| compound | space group | method | result |
|---|---|---|---|
| TaTiSe | P4/nmm | r²SCAN+rVV10 | elastic constant (C11) 221 GPa; elastic constant (C12) 79.4 GPa; elastic constant (C13) 29.5 GPa; elastic constant (C33) 66.2 GPa; elastic constant (C44) 28.3 GPa; elastic constant (C66) 103 GPa |
| Ga2Nb3ZrC2 | P3m1 | r2SCAN meta-GGA | resistivity times mean free path along worst axis 26.6 ×10⁻¹⁶ Ω m² |
| WLi6P4 | P63mc | r2SCAN meta-GGA | calculated least direct gap with spin-orbit coupling 1.48 eV |
| RuAg2Br4F2 | C2/m | HSE06 hybrid DFT | calculated band gap 2.07 eV |